Relaxed structures from a DFT study of these cases:
- bis(N,N'-diisopropylacetamidinato)manganese adsorbed on a full inhibitor layer of (dimethylamino)trimethylsilane (bound by SiMe3(NMe2) + H* → SiC3H9* + C2H7N; 0.7 per nm²) on methylated amorphous SiO2 (a model of SiOCH), with 2.8 Si-CH3 and 1.4 OH per nm²
- the reaction O-H* + Mn(iPr-amd)2 → O-Mn(iPr-amd)* + HiPr-amd (Mn(iPr-amd)2 = bis(N,N'-diisopropylacetamidinato)manganese) at a full inhibitor layer of (dimethylamino)trimethylsilane (bound by SiMe3(NMe2) + H* → SiC3H9* + C2H7N; 0.7 per nm²) on methylated amorphous SiO2 (a model of SiOCH), with 2.8 Si-CH3 and 1.4 OH per nm²
- the reaction O-[C3H9Si]* + Mn(iPr-amd)2 → O-Mn(iPr-amd)* + [C3H9Si]iPr-amd (Mn(iPr-amd)2 = bis(N,N'-diisopropylacetamidinato)manganese) at a full inhibitor layer of (dimethylamino)trimethylsilane (bound by SiMe3(NMe2) + H* → SiC3H9* + C2H7N; 0.7 per nm²) on methylated amorphous SiO2 (a model of SiOCH), with 2.8 Si-CH3 and 1.4 OH per nm²

They can include metastable forms and reference structures, such as a clean host or a free molecule. Learned potentials proposed many of the starting structures, and made any amorphous part.

A slab (C15H44MnN2O56Si30, net moment 3 μB), relaxed in r2SCAN+rVV10 with the first 34 atoms held:
148
Lattice="12.0481 0 0 -0.1842 12.0409 0 0 0 30" pbc="T T F"
H 6.495 8.504 6
H 1.397 2.37 6.221
H 5.891 4.253 6.189
H 11.44 11.547 6.235
O 0.269 11.591 6.618
O 0.771 2.226 6.933
O 8.161 3.645 7.092
H 10.633 4.226 7.212
Si 6.606 3.958 7.436
Si 6.571 8.685 7.449
Si 0.771 0.764 7.654
O 7.192 10.182 7.744
H 2.94 4.14 7.884
Si 9.444 3.98 8.027
O 5.941 2.668 8.148
O 7.549 7.546 8.092
O 5.076 8.57 8.086
O 2.237 0.405 8.21
O 6.488 5.182 8.481
O 9.145 0.083 8.704
O 11.695 0.874 8.784
O 9.067 5.368 8.81
O 3.884 10.753 8.875
O 9.703 2.679 8.951
Si 7.654 6.183 8.968
Si 7.948 10.878 9.001
Si 3.326 0.06 9.346
Si 10.2 1.178 9.301
Si 4.285 9.267 9.312
O 8.806 9.659 9.647
O 2.968 8.441 9.835
O 6.863 11.426 10.101
O 5.329 9.28 10.562
O 2.308 11.819 10.685
Si 3.029 4.287 9.32
O 3.05 5.883 9.446
O 4.472 1.16 9.662
Si 5.366 2.511 9.661
O 4.388 3.741 9.993
O 1.817 3.555 10.112
O 7.319 6.381 10.542
Si 2.867 7.013 10.551
O 6.543 2.632 10.772
O 10.352 1.101 10.904
O 1.403 6.762 11.209
Si 9.185 9.479 11.21
O 11.759 3.279 11.529
O 10.66 10.006 11.533
Si 1.328 3.287 11.634
O 4.128 7.038 11.583
O 9.014 7.948 11.631
O 9.056 3.205 11.704
Si 7.095 11.499 11.73
Si 10.459 2.393 11.886
Si 4.993 8.388 11.922
O 7.935 0.888 12.047
Si 7.623 2.472 11.966
Si 7.707 7.044 11.959
Si 1.966 0.261 12.124
O 8.156 10.352 12.098
O 1.953 1.894 12.213
O 0.278 11.804 12.344
O 6.431 7.929 12.497
O 1.789 4.551 12.574
Si 1.191 6.072 12.659
Si 11.369 10.619 12.845
O 5.9 11.317 12.82
O 4.049 9.235 12.927
O 8.135 6.051 13.153
O 2.661 11.535 13.243
O 11.738 5.977 13.262
O 10.688 1.906 13.399
O 7.148 2.9 13.451
O 0.141 9.364 13.466
O 1.909 7.163 13.645
O 10.326 11.318 13.89
H 10.041 8.388 14.015
Si 3.316 10.24 13.967
H 8.394 8.997 14.069
Si 1.071 8.382 14.364
Si 10.237 0.789 14.469
Si 5.85 11.453 14.481
C 9.101 8.343 14.564
Si 8.578 6.578 14.657
O 8.68 1.067 14.807
Si 7.339 2.023 14.827
O 6.083 0.985 14.867
Si 11.522 6.053 14.906
O 2.246 9.393 14.876
O 4.414 10.853 14.964
O 9.948 5.817 15.168
H 8.097 10.688 15.284
O 0.059 7.561 15.356
H 0.077 3.757 15.493
H 6.834 9.455 15.513
C 7.051 10.526 15.515
H 1.491 4.819 15.615
H 9.288 8.733 15.567
O 7.39 6.251 15.678
O 11.137 1.003 15.781
C 0.417 4.749 15.799
C 7.364 3.093 16.31
H 8.235 3.751 16.31
H 6.482 3.732 16.354
H 3.175 7.288 16.422
H 10.944 10.079 16.517
H 0.605 10.515 16.52
H 6.86 10.884 16.534
H 0.254 4.847 16.875
Mn 6.398 6.976 16.994
C 11.715 10.619 17.071
H 7.394 2.47 17.207
H 3.606 9.731 17.195
Si 11.481 0.383 17.269
H 1.756 1.212 17.257
C 2.874 7.064 17.45
H 1.8 7.236 17.528
H 9.663 7.26 17.543
H 3.077 6.008 17.643
H 9.102 0.158 17.915
C 0.9 1.317 17.927
H 0.682 2.382 18.026
H 11.842 10.119 18.035
H 8.995 9.639 18.126
N 5.062 7.69 18.238
C 3.318 9.425 18.202
C 9.982 0.643 18.347
H 2.246 9.597 18.318
H 9.761 1.709 18.437
C 3.645 7.949 18.418
H 9.214 5.929 18.61
C 9.53 6.974 18.588
N 7.213 7.662 18.615
H 1.198 0.941 18.91
H 3.845 10.059 18.916
H 10.495 7.064 19.091
C 6.02 8.006 19.101
C 8.917 9.336 19.172
C 8.496 7.871 19.252
H 10.125 0.241 19.352
H 3.356 7.668 19.442
H 9.889 9.487 19.647
H 8.194 9.992 19.66
H 8.418 7.58 20.311
H 5.827 9.733 20.336
C 5.801 8.645 20.435
H 4.828 8.372 20.84
H 6.58 8.356 21.139

A slab (C15H44MnN2O56Si30, net moment 5 μB), relaxed in r2SCAN+rVV10 with the first 34 atoms held:
148
Lattice="12.0481 0 0 -0.1842 12.0409 0 0 0 30" pbc="T T F"
H 6.495 8.504 6
H 1.397 2.37 6.221
H 5.891 4.253 6.189
H 11.44 11.547 6.235
O 0.269 11.591 6.618
O 0.771 2.226 6.933
O 8.161 3.645 7.092
H 10.633 4.226 7.212
Si 6.606 3.958 7.436
Si 6.571 8.685 7.449
Si 0.771 0.764 7.654
O 7.192 10.182 7.744
H 2.94 4.14 7.884
Si 9.444 3.98 8.027
O 5.941 2.668 8.148
O 7.549 7.546 8.092
O 5.076 8.57 8.086
O 2.237 0.405 8.21
O 6.488 5.182 8.481
O 9.145 0.083 8.704
O 11.695 0.874 8.784
O 9.067 5.368 8.81
O 3.884 10.753 8.875
O 9.703 2.679 8.951
Si 7.654 6.183 8.968
Si 7.948 10.878 9.001
Si 3.326 0.06 9.346
Si 10.2 1.178 9.301
Si 4.285 9.267 9.312
O 8.806 9.659 9.647
O 2.968 8.441 9.835
O 6.863 11.426 10.101
O 5.329 9.28 10.562
O 2.308 11.819 10.685
Si 3.03 4.287 9.321
O 3.047 5.883 9.451
O 4.472 1.16 9.661
Si 5.367 2.51 9.662
O 4.391 3.741 9.993
O 1.819 3.555 10.115
O 7.314 6.374 10.542
Si 2.865 7.014 10.556
O 6.542 2.621 10.777
O 10.355 1.102 10.903
O 1.403 6.764 11.219
Si 9.185 9.473 11.208
O 11.758 3.282 11.53
O 10.659 10 11.536
Si 1.327 3.288 11.636
O 4.127 7.04 11.587
O 9.015 7.939 11.613
O 9.054 3.203 11.708
Si 7.099 11.496 11.729
Si 10.46 2.394 11.886
Si 4.996 8.387 11.923
O 7.953 0.879 12.044
Si 7.627 2.46 11.967
Si 7.71 7.038 11.958
Si 1.964 0.262 12.123
O 8.152 10.341 12.097
O 1.951 1.894 12.214
O 0.276 11.803 12.338
O 6.435 7.928 12.497
O 1.788 4.55 12.579
Si 1.193 6.071 12.67
Si 11.376 10.612 12.844
O 5.905 11.33 12.824
O 4.059 9.239 12.933
O 8.148 6.059 13.158
O 2.659 11.536 13.241
O 11.743 5.976 13.281
O 10.689 1.903 13.397
O 7.151 2.867 13.458
O 0.162 9.362 13.455
O 1.918 7.16 13.654
H 10.107 8.351 13.925
O 10.337 11.311 13.892
H 8.499 9.043 14.014
Si 3.315 10.243 13.967
Si 1.08 8.382 14.368
Si 10.264 0.783 14.473
C 9.185 8.362 14.503
Si 5.854 11.438 14.484
Si 8.589 6.622 14.656
O 8.709 1.055 14.835
Si 7.366 2.009 14.842
O 6.126 0.954 14.919
Si 11.518 6.064 14.924
O 2.251 9.397 14.881
O 4.41 10.862 14.964
O 9.942 5.835 15.185
H 6.844 9.364 15.319
H 8.079 10.636 15.331
O 0.067 7.572 15.364
H 0.08 3.77 15.526
H 9.424 8.76 15.491
C 7.025 10.43 15.483
H 1.486 4.843 15.656
O 7.391 6.401 15.675
O 11.191 0.999 15.764
C 0.41 4.766 15.83
C 7.382 3.134 16.286
H 6.492 3.765 16.282
H 8.249 3.796 16.259
H 6.769 10.659 16.524
H 3.199 7.503 16.558
H 0.507 10.431 16.59
H 10.819 10.127 16.654
H 0.236 4.869 16.904
Mn 6.418 7.261 16.998
H 1.887 1.063 17.121
H 7.407 2.559 17.214
H 3.632 9.975 17.238
C 11.644 10.635 17.159
Si 11.555 0.435 17.27
C 2.884 7.333 17.591
H 1.813 7.539 17.653
C 1.071 1.278 17.815
H 3.053 6.282 17.832
H 0.947 2.361 17.862
H 9.761 7.66 17.892
H 9.193 0.45 18.012
H 11.762 10.177 18.144
N 5.087 7.96 18.346
C 3.359 9.711 18.261
C 10.127 0.882 18.382
H 10.001 1.968 18.409
H 2.293 9.91 18.392
C 3.674 8.239 18.526
H 9.002 10.014 18.455
H 1.378 0.93 18.806
N 7.261 7.986 18.795
H 9.306 6.314 18.942
C 9.585 7.369 18.932
H 3.912 10.364 18.94
C 6.042 8.275 19.232
H 10.274 0.532 19.406
H 10.52 7.49 19.482
C 8.481 8.228 19.537
C 8.871 9.704 19.494
H 3.377 7.997 19.558
H 8.103 10.339 19.94
H 9.81 9.881 20.023
H 5.707 9.967 20.489
H 8.355 7.928 20.589
C 5.751 8.879 20.573
H 4.79 8.542 20.958
H 6.531 8.634 21.291

A slab (C7H28O56Si30), relaxed in r2SCAN+rVV10 with the first 34 atoms held:
121
Lattice="12.0481 0 0 -0.1842 12.0409 0 0 0 27.5" pbc="T T F"
H 6.495 8.504 6
H 1.397 2.37 6.221
H 5.891 4.253 6.189
H 11.44 11.547 6.235
O 0.269 11.591 6.618
O 0.771 2.226 6.933
O 8.161 3.645 7.092
H 10.633 4.226 7.212
Si 6.606 3.958 7.436
Si 6.571 8.685 7.449
Si 0.771 0.764 7.654
O 7.192 10.182 7.743
H 2.94 4.14 7.884
Si 9.444 3.98 8.027
O 5.941 2.668 8.148
O 7.549 7.546 8.092
O 5.076 8.57 8.086
O 2.237 0.405 8.21
O 6.488 5.182 8.481
O 9.145 0.083 8.704
O 11.695 0.874 8.784
O 9.067 5.368 8.81
O 3.884 10.753 8.875
O 9.703 2.679 8.951
Si 7.654 6.183 8.968
Si 7.948 10.878 9
Si 3.326 0.06 9.347
Si 10.2 1.178 9.301
Si 4.285 9.267 9.312
O 8.806 9.659 9.647
O 2.968 8.441 9.835
O 6.863 11.426 10.101
O 5.329 9.28 10.562
O 2.308 11.819 10.685
Si 3.016 4.3 9.331
O 3.015 5.895 9.468
O 4.473 1.164 9.664
Si 5.368 2.514 9.671
O 4.384 3.744 9.991
O 1.802 3.607 10.156
O 7.303 6.467 10.514
Si 2.85 7.024 10.581
O 6.539 2.63 10.811
O 10.325 1.085 10.904
Si 9.203 9.482 11.211
O 1.409 6.789 11.293
O 11.729 3.255 11.547
O 10.683 10.029 11.469
O 4.135 7.033 11.584
Si 1.299 3.317 11.67
O 9.02 7.968 11.72
Si 7.093 11.466 11.715
Si 10.472 2.323 11.938
O 9.046 3.15 11.883
Si 7.674 7.093 11.949
Si 4.97 8.401 11.917
Si 7.58 2.412 12.04
Si 2.006 0.298 12.13
O 7.932 0.847 12.059
O 8.177 10.351 12.097
O 1.974 1.932 12.213
O 0.314 11.842 12.332
O 6.409 7.967 12.517
O 1.678 4.574 12.655
O 5.865 11.268 12.747
Si 1.153 6.123 12.757
Si 11.436 10.608 12.773
O 3.978 9.25 12.866
O 7.996 5.958 13.026
O 0.291 9.361 13.262
O 2.737 11.62 13.259
O 10.776 1.807 13.426
O 11.691 6.137 13.357
O 7.074 2.756 13.543
H 9.216 3.892 13.738
O 1.926 7.17 13.748
O 10.402 11.229 13.872
Si 3.357 10.283 13.953
Si 1.133 8.487 14.336
Si 5.964 11.248 14.413
Si 10.326 0.683 14.507
O 9.184 4.29 14.619
Si 8.496 5.774 14.566
H 7.068 9.115 14.682
H 8.274 10.391 14.748
O 8.773 0.994 14.814
O 6.223 0.728 14.938
Si 7.385 1.855 14.907
Si 11.284 6.512 14.929
O 9.692 6.828 14.944
O 2.265 9.502 14.876
O 4.527 10.719 14.95
C 7.266 10.122 15.051
H 1.349 2.706 15.243
H 2.305 1.223 15.267
H 6.246 5.402 15.443
O 0.045 7.884 15.369
H 6.761 7.076 15.649
C 7.089 6.037 15.716
O 11.169 0.819 15.848
H 11.374 4.222 15.802
C 1.753 1.927 15.894
H 0.85 5.09 16.082
C 11.809 5.18 16.081
H 7.216 10.104 16.143
C 7.268 2.756 16.5
H 2.477 2.398 16.565
H 6.333 3.313 16.577
H 8.103 3.428 16.674
H 1.157 10.823 16.679
H 7.356 5.839 16.754
Si 0.405 1.07 16.855
H 11.501 5.421 17.101
H 7.262 1.996 17.285
C 0.798 11.463 17.487
H 11.388 3.041 17.923
H -0.006 10.935 18.005
H 1.625 11.588 18.192
C 11.83 2.107 18.271
H 11.069 1.564 18.834
H 0.592 2.357 18.961

A slab (C23H62MnN4O56Si30, net moment 5 μB), relaxed in r2SCAN+rVV10 with the first 34 atoms held:
176
Lattice="12.0481 0 0 -0.1842 12.0409 0 0 0 30" pbc="T T F"
H 6.495 8.504 6
H 1.397 2.37 6.221
H 5.891 4.253 6.189
H 11.44 11.547 6.236
O 0.269 11.591 6.618
O 0.771 2.226 6.933
O 8.161 3.645 7.092
H 10.633 4.226 7.212
Si 6.606 3.958 7.436
Si 6.571 8.685 7.449
Si 0.771 0.764 7.654
O 7.192 10.182 7.744
H 2.94 4.14 7.884
Si 9.444 3.98 8.027
O 5.941 2.668 8.148
O 7.549 7.546 8.092
O 5.076 8.57 8.086
O 2.237 0.405 8.21
O 6.488 5.182 8.481
O 9.145 0.083 8.704
O 11.695 0.874 8.784
O 9.067 5.368 8.81
O 3.884 10.753 8.875
O 9.703 2.679 8.951
Si 7.654 6.183 8.968
Si 7.948 10.878 9.001
Si 3.326 0.06 9.346
Si 10.2 1.178 9.301
Si 4.285 9.267 9.312
O 8.806 9.659 9.647
O 2.968 8.441 9.835
O 6.863 11.426 10.101
O 5.329 9.28 10.562
O 2.308 11.819 10.685
Si 3.021 4.293 9.33
O 3.038 5.891 9.44
O 4.476 1.159 9.66
Si 5.372 2.507 9.667
O 4.385 3.734 9.997
O 1.8 3.62 10.162
O 7.301 6.462 10.514
Si 2.856 7.013 10.555
O 6.559 2.605 10.783
O 10.326 1.087 10.911
O 1.403 6.775 11.238
Si 9.179 9.488 11.227
O 10.623 10.088 11.547
O 11.732 3.229 11.568
O 4.135 7.014 11.567
Si 1.298 3.315 11.675
O 9.015 7.965 11.722
Si 7.075 11.469 11.708
O 9.051 3.139 11.887
Si 7.672 7.083 11.949
Si 4.967 8.382 11.903
Si 10.472 2.303 11.979
Si 7.591 2.398 12.021
Si 1.985 0.301 12.124
O 7.943 0.829 12.077
O 8.109 10.314 12.102
O 1.994 1.937 12.213
O 0.285 11.881 12.338
O 6.399 7.946 12.517
O 1.666 4.586 12.652
Si 1.131 6.133 12.706
O 5.811 11.297 12.7
O 3.963 9.226 12.844
Si 11.376 10.691 12.848
O 7.984 5.944 13.028
O 2.704 11.593 13.244
O 11.656 6.169 13.274
O 0.232 9.429 13.324
O 10.749 1.85 13.493
O 7.025 2.751 13.494
O 1.888 7.198 13.69
H 9.223 3.855 13.886
Si 3.335 10.259 13.917
O 10.386 11.331 13.969
Si 1.096 8.497 14.319
Si 5.941 11.248 14.356
H 7.127 9.142 14.541
Si 8.45 5.792 14.58
Si 10.348 0.789 14.688
O 9.045 4.279 14.736
H 8.261 10.478 14.702
O 6.208 0.709 14.917
O 8.756 1.127 14.926
Si 7.322 1.897 14.887
Si 11.272 6.49 14.86
O 9.686 6.814 14.909
O 2.265 9.473 14.865
O 4.511 10.706 14.905
C 7.262 10.137 14.963
H 1.825 1.347 15.411
H 6.153 5.685 15.444
O 0.039 7.843 15.356
H 2.936 2.713 15.504
H 3.576 1.076 15.59
H 11.411 4.147 15.615
C 7.073 6.195 15.73
H 6.89 7.271 15.697
C 2.739 1.708 15.891
H 0.873 5.039 15.868
C 11.831 5.105 15.922
O 11.193 0.922 16.014
H 5.94 3.438 16.11
H 7.187 10.069 16.051
C 6.86 2.9 16.348
H 9.793 9.841 16.31
H 2.239 11.147 16.606
H 7.612 3.604 16.679
H 7.314 5.93 16.761
H 11.563 5.281 16.966
H 9.376 8.287 17.036
H 6.627 2.209 17.157
C 9.769 9.283 17.246
H 4.303 10.035 17.272
H 4.459 11.776 17.364
H 0.249 2.935 17.549
H 2.051 8.923 17.469
H 9.569 3.816 17.636
H 10.799 9.168 17.591
Si 2.472 1.8 17.722
C 2.444 11.023 17.67
C 3.961 10.916 17.814
H 1.567 4.043 17.878
Mn 11.135 0.67 17.992
H 0.656 9.856 18.014
H 7.887 9.971 17.981
H 6.633 11.87 18.041
C 1.165 3.058 18.133
C 1.737 9.748 18.108
N 1.988 0.181 18.292
H 4.342 3.322 18.316
C 8.939 9.993 18.303
N 9.395 11.362 18.443
H 4.833 1.647 18.554
C 4.002 2.342 18.664
C 9.405 3.911 18.712
C 8.761 0.314 18.782
H 7.641 2.732 18.767
H 4.297 10.825 18.847
N 9.349 1.505 18.879
H 8.874 4.847 18.908
C 7.289 0.084 18.994
H 1.969 9.478 19.14
C 8.628 2.713 19.242
H 0.912 3.07 19.191
H 10.387 3.971 19.19
H 6.789 0.96 19.399
H 8.658 8.212 19.519
C 1.554 0.092 19.613
C 9.032 9.233 19.629
H 3.78 2.436 19.732
H 6.934 11.285 19.669
N 0.37 0.533 19.869
H 10.076 9.181 19.948
H 3.191 11.165 20.224
H 8.463 9.727 20.42
C 8.386 2.843 20.75
C 2.31 11.606 20.67
H 11.341 2.723 20.852
H 9.904 0.459 20.978
H 7.785 3.731 20.962
H 7.853 1.973 21.141
H 2.828 0.39 21.305
C 12.026 0.72 21.275
H 9.324 2.929 21.297
H 1.831 10.867 21.313
H 10.582 11.009 21.368
H 0.941 2.653 21.491
C 10.704 0.035 21.579
C 11.99 2.217 21.566
H 0.728 0.28 21.934
H 10.464 0.167 22.637
H 11.611 2.401 22.573

A slab (C12H36MnN2O56Si29, net moment 3 μB), relaxed in r2SCAN+rVV10 with the first 34 atoms held:
136
Lattice="12.0481 0 0 -0.1842 12.0409 0 0 0 30" pbc="T T F"
H 6.495 8.504 6
H 1.397 2.37 6.221
H 5.891 4.253 6.189
H 11.44 11.547 6.236
O 0.269 11.591 6.618
O 0.771 2.226 6.933
O 8.161 3.645 7.092
H 10.633 4.226 7.212
Si 6.606 3.958 7.436
Si 6.571 8.685 7.449
Si 0.771 0.764 7.654
O 7.192 10.182 7.744
H 2.94 4.14 7.884
Si 9.444 3.98 8.027
O 5.941 2.668 8.148
O 7.549 7.546 8.092
O 5.076 8.57 8.086
O 2.237 0.405 8.21
O 6.488 5.182 8.481
O 9.145 0.083 8.704
O 11.695 0.874 8.784
O 9.067 5.368 8.81
O 3.884 10.753 8.875
O 9.703 2.679 8.951
Si 7.654 6.183 8.968
Si 7.948 10.878 9.001
Si 3.326 0.06 9.346
Si 10.2 1.178 9.301
Si 4.285 9.267 9.312
O 8.806 9.659 9.647
O 2.968 8.441 9.835
O 6.863 11.426 10.101
O 5.329 9.28 10.562
O 2.308 11.819 10.685
Si 3.016 4.297 9.33
O 3.019 5.893 9.462
O 4.474 1.163 9.662
Si 5.367 2.514 9.668
O 4.383 3.744 9.991
O 1.801 3.602 10.15
O 7.31 6.46 10.519
Si 2.851 7.022 10.574
O 6.542 2.633 10.801
O 10.319 1.085 10.905
Si 9.201 9.484 11.214
O 1.405 6.79 11.274
O 11.726 3.254 11.537
O 10.676 10.034 11.482
O 4.134 7.03 11.58
Si 1.296 3.313 11.665
O 9.018 7.97 11.723
Si 7.088 11.467 11.713
Si 10.47 2.325 11.938
O 9.043 3.151 11.883
Si 4.967 8.399 11.917
Si 7.576 2.415 12.033
Si 7.676 7.091 11.954
Si 2.003 0.294 12.133
O 7.921 0.848 12.062
O 8.169 10.349 12.096
O 1.971 1.93 12.211
O 0.312 11.836 12.331
O 6.406 7.958 12.518
O 1.678 4.577 12.64
Si 1.15 6.124 12.736
O 5.853 11.262 12.735
Si 11.422 10.619 12.791
O 3.974 9.244 12.868
O 8.01 5.966 13.043
O 11.684 6.136 13.331
O 0.26 9.364 13.294
O 2.735 11.613 13.258
O 10.775 1.823 13.427
O 7.05 2.768 13.528
O 1.919 7.174 13.728
H 9.226 3.858 13.775
O 10.385 11.252 13.878
Si 3.348 10.276 13.955
Si 1.127 8.482 14.339
Si 5.953 11.244 14.398
Si 10.334 0.712 14.529
Si 8.505 5.761 14.58
O 9.16 4.264 14.65
H 7.072 9.118 14.688
H 8.269 10.406 14.701
O 8.76 1.028 14.798
O 6.209 0.724 14.919
Si 7.362 1.862 14.886
Si 11.314 6.47 14.918
O 2.261 9.492 14.88
O 4.527 10.703 14.949
O 9.72 6.784 14.978
C 7.271 10.134 15.032
O 0.061 7.844 15.378
H 6.243 5.445 15.47
C 7.109 6.051 15.74
H 6.813 7.101 15.69
H 11.462 4.152 15.753
O 11.208 0.85 15.856
H 0.939 5.035 15.937
C 11.9 5.114 16.014
H 7.242 10.14 16.124
H 9.93 10.093 16.446
C 7.175 2.756 16.482
H 6.193 3.226 16.549
H 7.943 3.5 16.662
H 7.379 5.831 16.774
H 11.664 5.341 17.056
H 9.666 8.482 17.1
H 7.231 1.994 17.265
C 10.054 9.473 17.336
H 11.123 9.387 17.538
Mn 10.679 0.798 17.599
H 9.835 3.699 17.794
H 8.257 10.098 18.32
C 9.336 10.067 18.536
N 9.836 11.418 18.754
C 10.018 3.871 18.857
H 11.099 3.894 19.012
H 9.607 4.847 19.122
N 9.961 1.501 19.263
C 9.382 0.314 19.458
H 8.31 2.782 19.538
H 9.2 8.193 19.599
C 9.398 2.769 19.702
C 9.565 9.207 19.777
H 7.385 11.297 19.889
H 10.633 9.157 19.998
C 8.159 0.08 20.287
H 7.541 0.975 20.334
H 9.052 9.603 20.654
C 9.679 2.996 21.185
H 8.264 11.861 21.308
H 10.756 2.996 21.361
H 9.273 3.958 21.506
H 9.234 2.216 21.804

A slab (C12H36MnN2O56Si29, net moment 5 μB), relaxed in r2SCAN+rVV10 with the first 34 atoms held:
136
Lattice="12.0481 0 0 -0.1842 12.0409 0 0 0 30" pbc="T T F"
H 6.495 8.504 6
H 1.397 2.37 6.221
H 5.891 4.253 6.189
H 11.44 11.547 6.236
O 0.269 11.591 6.618
O 0.771 2.226 6.933
O 8.161 3.645 7.092
H 10.633 4.226 7.212
Si 6.606 3.958 7.436
Si 6.571 8.685 7.449
Si 0.771 0.764 7.654
O 7.192 10.182 7.744
H 2.94 4.14 7.884
Si 9.444 3.98 8.027
O 5.941 2.668 8.148
O 7.549 7.546 8.092
O 5.076 8.57 8.086
O 2.237 0.405 8.21
O 6.488 5.182 8.481
O 9.145 0.083 8.704
O 11.695 0.874 8.784
O 9.067 5.368 8.81
O 3.884 10.753 8.875
O 9.703 2.679 8.951
Si 7.654 6.183 8.968
Si 7.948 10.878 9.001
Si 3.326 0.06 9.346
Si 10.2 1.178 9.301
Si 4.285 9.267 9.312
O 8.806 9.659 9.647
O 2.968 8.441 9.835
O 6.863 11.426 10.101
O 5.329 9.28 10.562
O 2.308 11.819 10.685
Si 3.017 4.299 9.33
O 3.013 5.894 9.468
O 4.473 1.164 9.661
Si 5.367 2.514 9.669
O 4.386 3.746 9.99
O 1.804 3.601 10.15
O 7.309 6.458 10.519
Si 2.847 7.024 10.579
O 6.535 2.622 10.811
O 10.32 1.086 10.903
Si 9.202 9.482 11.213
O 1.402 6.794 11.285
O 11.724 3.261 11.528
O 10.678 10.029 11.481
O 4.131 7.032 11.584
Si 1.294 3.316 11.664
O 9.019 7.967 11.721
Si 7.092 11.467 11.713
Si 10.464 2.335 11.924
O 9.037 3.158 11.861
Si 4.966 8.401 11.917
Si 7.581 2.412 12.036
Si 7.675 7.09 11.954
Si 2.002 0.297 12.131
O 7.93 0.844 12.074
O 8.169 10.345 12.095
O 1.966 1.932 12.211
O 0.312 11.837 12.329
O 6.406 7.959 12.518
O 1.675 4.578 12.643
Si 1.149 6.126 12.748
O 5.854 11.264 12.733
Si 11.42 10.621 12.789
O 3.975 9.247 12.87
O 8.006 5.967 13.046
O 0.258 9.368 13.3
O 2.735 11.617 13.258
O 10.754 1.837 13.415
O 11.688 6.132 13.355
O 7.079 2.762 13.54
O 1.918 7.178 13.737
H 9.233 3.867 13.797
O 10.38 11.261 13.866
Si 3.349 10.281 13.955
Si 1.126 8.488 14.347
Si 5.959 11.241 14.395
Si 10.361 0.722 14.529
Si 8.501 5.775 14.585
O 9.158 4.279 14.667
H 7.083 9.113 14.672
H 8.273 10.408 14.701
O 6.234 0.718 14.921
O 8.794 1.037 14.873
Si 7.382 1.86 14.903
Si 11.306 6.483 14.936
O 2.262 9.5 14.883
O 4.528 10.713 14.948
O 9.714 6.805 14.974
C 7.274 10.127 15.025
O 0.061 7.854 15.391
H 6.239 5.464 15.476
C 7.107 6.066 15.747
H 6.815 7.117 15.703
O 11.261 0.867 15.824
H 11.428 4.169 15.78
H 0.9 5.051 16.019
C 11.859 5.131 16.057
H 7.241 10.125 16.117
C 7.163 2.766 16.486
H 6.19 3.259 16.52
H 9.732 9.931 16.578
H 7.941 3.496 16.68
H 7.379 5.84 16.78
H 11.582 5.359 17.088
H 7.178 2.016 17.282
H 9.573 8.387 17.413
C 9.887 9.426 17.533
Mn 10.699 0.944 17.605
H 10.959 9.438 17.747
H 9.585 4.01 18.014
H 8.042 10.029 18.437
C 9.119 10.11 18.656
N 9.518 11.505 18.693
C 9.772 4.032 19.09
N 9.614 1.631 19.184
H 10.855 3.994 19.242
C 9.059 0.421 19.353
H 9.404 4.98 19.486
H 8.023 2.934 19.628
H 7.057 11.393 19.743
C 9.11 2.852 19.787
H 9.122 8.353 19.926
C 9.394 9.409 19.987
C 7.807 0.191 20.146
H 7.175 1.079 20.152
H 10.458 9.478 20.225
H 8.832 9.855 20.808
H 7.871 11.995 21.182
C 9.388 2.901 21.289
H 10.463 2.825 21.467
H 9.031 3.839 21.719
H 8.9 2.081 21.816

A molecule (C11H26N2Si), relaxed in r2SCAN+rVV10:
40
C11H26N2Si
Si -1.332 1.762 -0.718
C -3.14 1.352 -0.965
H -3.271 0.683 -1.819
H -3.567 0.853 -0.092
H -3.727 2.253 -1.156
C -1.107 2.959 0.705
H -1.73 2.751 1.574
H -1.365 3.96 0.35
H -0.066 2.989 1.034
C -0.716 2.676 -2.233
H 0.315 3.009 -2.103
H -1.333 3.569 -2.361
H -0.771 2.108 -3.162
C 1.485 -0.09 -2.144
C 0.039 -0.387 -1.756
C -0.258 -1.884 -1.748
N -0.401 0.281 -0.503
C 0.044 -0.219 0.715
C -0.828 0.094 1.916
N 1.094 -0.948 0.765
C 1.523 -1.549 2.014
C 1.064 -3.006 2.059
C 3.043 -1.46 2.089
H 1.675 0.984 -2.147
H 2.167 -0.562 -1.441
H 1.682 -0.472 -3.149
H -0.602 0.043 -2.533
H -1.296 -2.068 -1.462
H 0.396 -2.41 -1.058
H -0.103 -2.285 -2.752
H -0.356 0.812 2.59
H -1 -0.82 2.484
H -1.799 0.483 1.622
H 1.116 -1.031 2.894
H 1.404 -3.497 2.973
H 1.473 -3.546 1.202
H -0.025 -3.078 2.011
H 3.416 -1.913 3.009
H 3.369 -0.419 2.057
H 3.488 -1.978 1.237

A molecule (C11H26N2Si), relaxed in r2SCAN+rVV10:
40
C11H26N2Si
Si -0.999 1.294 -0.029
C 0.208 2.679 -0.407
H 1.11 2.562 0.198
H 0.514 2.671 -1.453
H -0.223 3.656 -0.173
C -2.057 0.738 -1.477
H -1.582 0.978 -2.429
H -3.047 1.201 -1.454
H -2.193 -0.346 -1.452
C -2.215 2.103 1.17
H -2.993 1.447 1.564
H -2.723 2.888 0.599
H -1.72 2.594 2.01
C 3.138 -0.042 -1.853
C 1.681 -0.337 -2.219
C 1.501 -1.713 -2.866
N 0.747 -0.075 -1.141
C 0.69 -0.658 0.002
C 1.506 -1.83 0.478
N -0.235 -0.083 0.849
C -0.68 -0.777 2.063
C -0.709 0.124 3.294
C -2.015 -1.489 1.844
H 3.218 0.952 -1.411
H 3.543 -0.761 -1.14
H 3.765 -0.07 -2.746
H 1.412 0.393 -2.992
H 0.451 -1.873 -3.115
H 1.822 -2.526 -2.214
H 2.084 -1.775 -3.787
H 0.874 -2.705 0.643
H 2.004 -1.602 1.423
H 2.26 -2.095 -0.252
H 0.064 -1.546 2.271
H -0.824 -0.489 4.191
H -1.537 0.829 3.267
H 0.221 0.687 3.38
H -2.31 -2.043 2.738
H -1.945 -2.191 1.011
H -2.805 -0.773 1.614
